At the PBEsol level, the band of the umbrella of SiH3 bonded to O (one mode per cell) at the reacting site after the step O-H* + SiH3(NiPr2) → O-SiH3* + HNiPr2 on a-SiO2 terminated by OH at an areal density of 4.1 nm⁻² (lateral cell size 1.5 nm²) (remark: not checked against measurements; one small patch, and a learned potential made the glass; the product may have lower forms) shows an infrared intensity (per cell, field normal to the surface) of 0.1 km/mol.